DFT results

Q: What does r²SCAN+U give for CeTm2O4 in R-3m?
A: The volume is 13.8 Å³/atom.